Simulation summary

Q: What does PBEsol give for YNbO4 (P-4m2)?
A: The formation enthalpy is -3.08 eV per atom.

Q: What does MACE-MPA-0 (machine-learned potential) give for AuAlNBr (R3m) (remark: doubtful: it includes the strain energy of another functional's geometry)?
A: The formation enthalpy is 0.17 eV per atom.

Task: estimate the PBE result for BaBiO3 (Pm-3m).
Answer: formation enthalpy -1.80 eV per atom

Task: estimate the r2SCAN result for Ag2AlBZrO6 (R3m) (remark: doubtful: it includes the strain energy of another functional's geometry).
Answer: formation enthalpy -2.16 eV per atom

Task: estimate the PBE+U result for monoclinic potassium sodium manganese oxide (K2Na6Mn5O10) (No. 8).
Answer: formation enthalpy -1.70 eV per atom

Task: estimate the PET-OMAD-S (machine-learned potential) result for hexagonal tantalum niobium nitride (TaNb2N3) (No. 189).
Answer: formation enthalpy -1.33 eV per atom

Q: What does PBE give for La2Cu2Mg (P4/mbm)?
A: The formation enthalpy is -0.20 eV per atom.

Task: estimate the LDA result for Sc4AlN5 (C2/m).
Answer: formation enthalpy -2.37 eV per atom